Calculated properties

We ran r²SCAN on KZrO3 (C2/m, no. 12) (remark: doubtful) and found that its directional harmonic mean hole mass ⟨1/m_h*⟩⁻¹ is 3.077 m0.